Simulation summary

* ordered Mg0.125Zn0.875Se [#216], Er_{Zn}, ordered alloy, Wyckoff 4b, NN: 4 Se, d_avg = 2.47 Å, growth limit of lowest defect formation energy, Δμ(Er) = -2.82 eV, Δμ(Zn) = 0 eV vs. elements: r²SCAN with HSE06 band edges (remark: the guest's 4f shell is frozen; not checked against measurements) formation energy with Fermi level at valence band top (charge +1) -0.41 eV, formation energy with Fermi level at valence band top (charge -1) 5.18 eV, formation energy with Fermi level in mid gap 0.84 eV